Calculated properties

Compound  Symmetry  Method  Remark  Energy of formation [eV/atom]
CoFe  Pm-3m  PBEsol  doubtful  0.44